## CuVZr in Imma, No. 74
PBEsol results
density of states within about 0.2 eV of the Fermi level: 1.490 states/eV per atom
shear modulus (Hill average): 54.35 GPa
Young's modulus (Hill average): 145.0 GPa
Drude plasma energy (mean over directions): 3.361 eV
resistivity times mean free path, ρλ (mean over directions): 9.987 10⁻¹⁶ Ω m²
Poisson's ratio (Hill average): 0.334